Calculations on Sc2ZrSiO7 (space group Cmc21, #36) with PBE yield a mean atomic volume of 11.5 Å³/atom.